Computed values

Hf3CN2 [P21/m, #11]
functional: PBEsol
enthalpy of formation: -1.71 eV atom⁻¹